formula	space group	system	theory	result
ordered CuBS1.5Se0.5	C2, monoclinic	-	HSE06	calculated largest energy gap near the Fermi level 2.596 eV; calculated energy gap between occupied and unoccupied states 2.596 eV
BiSbSeTe2	-	Sn-for-Sb substitution (Sn(Sb)) in a sheet, sublattice concentration 1/7	r2SCAN	a 4.267 angstrom; height difference Δz between the highest and lowest atoms 7.159 angstrom; avg. dopant–NN distance (6 neighbors) 2.999 angstrom; ΔA_atom/A_atom -0.052 %
ZrPt2S2Te4	P3m1, trigonal	I-for-S substitution (I(S)) (site 2 of 2), sublattice concentration 1/8	r²SCAN+rVV10	ΔE_sub 0.4 eV
HfTa2Nb2C5	R-3m, rhombohedral	W-for-Ta substitution (W(Ta)), sublattice concentration 1/8	PBEsol	ΔE_sub 1.7 eV